Computed values

B3LYP predicts that Sb3AsO6 (space group P2_1, No. 4) has a calculated electronic band gap of 4.42 eV.
HSE06@PBE gives an Ag-for-Na substitution in NaLiAl2O4 (space group C2/m, No. 12) (1-in-4 replacement) a calculated max. energy gap near E_F of 5.091 eV and a calculated energy gap between occupied and unoccupied states of 5.091 eV.
r2SCAN predicts that the (10-10) facet of C14 Laves phase Mg2Cu3Si (4.3 Å thick) has an average nearest-neighbor distance of 2.522 angstrom, a slab thickness between the outermost nuclei of 2.862 angstrom and a minimum interatomic distance of 2.385 angstrom.
PET-MAD-S 1.6 (machine-learned potential) gives the (100) facet of ordered TiGe0.5Si1.5 (space group C2, No. 5) (6.4 Å thick) a specific surface energy of 1.83 J m⁻².
r2SCAN+rVV10 gives a freestanding sheet of GeSn2S3Se3 (space group Cm, No. 8) (1L) (remark: doubtful) an electron affinity (EA) of 5.34 eV.
PBE gives ordered Si0.5Ge0.5O2 (space group Cmmm, No. 65) a lattice parameter a of 6.126 angstrom, a cell length b of 6.201 angstrom and a c of 2.801 angstrom.
PBE gives ScAlO3 (space group R3c) a ΔH_f of -3.23 eV/atom.
r2SCAN+rVV10 predicts that a freestanding sheet of InGaSe3 (space group R3m, No. 160) (2-layer stack) (remark: doubtful) has a vacuum work function of 6.54 eV.
r2SCAN gives the (001) facet of rock salt MgS (15.7 Å thick) an IP of 5.76 eV.
PBE gives the (110) facet of rock salt InTe (11.1 Å thick) a specific surface energy of 0.31 J m⁻².
HSE06 gives the (110) facet of tiemannite (HgSe) (8.7 Å thick) an IP of 5.82 eV. Experiment gives HgSe (F-43m) an ionisation energy of 5.8 eV (photoelectric threshold).
LDA gives TiGeSi (space group F222, No. 22) a mean density of states in a window of roughly ±0.2 eV centred on E_F of 0.370 states/eV per atom.
PET-OMAD-S (machine-learned potential) gives a S-for-C substitution in Si3C (space group R-3m, No. 166) (1-in-8 replacement) (remark: doubtful: the cell, or its vacuum, may be too small for this result) a substitution energy E_sub of -0.24 eV.
PBE+D3(BJ) predicts that a freestanding sheet of ZrSnS4 (space group P2/m, No. 10) (2-layer stack) has a cleavage energy E_cl of 0.37 J m⁻².
r2SCAN predicts that the (101) facet of ThCr2Si2-type BaRh2As2 (space group I4/mmm, No. 139) (7.7 Å thick) has a specific surface energy of 0.79 J m⁻².
PBEsol+D3(BJ) gives the (010) facet of CaMgSi (space group Pnma, No. 62) (11.0 Å thick) (remark: doubtful: it includes the strain energy of another functional's geometry) a specific surface energy of 1.40 J m⁻².